With MS1, we obtain for Ti substituting for Ta in TaVAl6 (space group P4/mmm) (1 in 4) a DOS near E_F (about ±0.4 eV) of 0.256 states/eV per atom. With HSE06, we obtain for a neutral vacant W site (next to 8 W) in W₅Ta₂Ti (space group No. 139) (periodic cell with 32 atoms) a DOS near E_F (about ±0.4 eV) of 0.718 states/eV per atom. Calculations on NiPdCo₂ (space group No. 187) with OFR2 yield a DOS near E_F (about ±0.4 eV) of 1.048 states/eV per atom, a degree of spin polarisation around E_F of -66.06 % and a maximum site-projected spin moment of 1.812 μ_B. Calculations on FeV₃Hf₂ (space group No. 194) with HSE06 yield a DOS near E_F (about ±0.4 eV) of 0.636 states/eV per atom.